[PBE] CdHg2Se2Te [Imm2]: density of states within about 0.2 eV of the Fermi energy = 0.419 states/eV per atom